{"compound": "Na2Ca2IrO6", "space_group": "C2/m", "method": "r²SCAN", "mh* along b [m₀]": 11, "hole mass 3° off the a-axis [m₀]": 15, "mh* (3° from c*) [m₀]": 48}